With PET-OMat-S (machine-learned potential), we obtain for NbPt (space group P4/mmm, tetragonal) (remark: without LO-TO splitting) a highest-frequency Γ mode without LO–TO splitting of 187 cm⁻¹. With r2SCAN, we obtain for Ba2HfPtO6 (space group Fm-3m, cubic) a ΔEf of -2.7 eV/atom. Calculations on C2BrNO (space group P-1, triclinic) (at a pressure of 3 GPa) with HSE06+D3 yield a calculated VBM–CBM gap of 3.9 eV. With PET-OMat-S (machine-learned potential), we obtain for Ta3Si2 (space group P4/mbm, tetragonal) a bulk modulus K of 206 GPa. Calculations on MnCo5Sb (space group P4/mmm, tetragonal) with HSE06 (remark: doubtful) yield an atomic volume of 15 Å³ per atom. With r2SCAN, we obtain for MgBe3Se4 (space group P-43m, cubic) a longitudinal wave speed cL in a polycrystal of 5.558 km s⁻¹, a transverse elastic wave velocity in the polycrystal of 3.100 km s⁻¹ and a Debye temperature (elastic) of 382.6 K. Calculations on ordered Y3Al0.5Ga0.5N (space group Fm-3m, cubic) (+6.75% [110]/[001] shear strain) with TM yield a calculated VBM–CBM gap of 0.0 eV. With PET-OMat-S (machine-learned potential), we obtain for Ba2Ir2CuRhB4 (space group C222) a shear modulus (VRH average) of 47.00 GPa, an E_VRH of 120.1 GPa, a νH of 0.278, a longitudinal wave speed cL in a polycrystal of 4.309 km s⁻¹, a transverse elastic wave velocity in the polycrystal of 2.391 km s⁻¹ and a Debye temperature (elastic) of 305.1 K. With r²SCAN+D3(BJ), we obtain for Ti3Mo3PdAl (space group R3) an atomic volume of 15 Å³ per atom. Calculations on ScGa4N5 (space group I-4m2) with vdW-DF-cx yield a calculated lowest direct bandgap of 1.956 eV. Calculations on ordered Zr0.5Ti0.5Te3 (space group Pm, monoclinic) with rVV10 yield a bulk modulus K of 35 GPa. Calculations on HfZrNiS4 (space group Cm, monoclinic) with PBEsol (remark: without LO-TO splitting) yield a highest-frequency Γ mode without LO–TO splitting of 388 cm⁻¹. With PBEsol, we obtain for rock-salt GaN (space group Fm-3m, cubic) (uniaxially strained by -2% along [001]) an energy difference ΔE with respect to the unstrained lattice of 3.359 meV per atom and a uniaxial normal stress (compression negative) of -5.502 GPa. Calculations on HfTiMoCu (space group P4mm, tetragonal) (lattice fixed to that of HfTiMoPd) with PET-OMat-S (machine-learned potential) (remark: without LO-TO splitting) yield a highest-frequency Γ mode without LO–TO splitting of 254 cm⁻¹. With AM05, we obtain for Sc2In2YN5 (space group R-3m, rhombohedral) a CBM effective mass of 0.34 m₀. With r²SCAN+rVV10, we obtain for Ti3S4Se2 (space group Cm) an average DOS within approximately ±0.2 eV of the Fermi level of 0.137 states/eV per atom.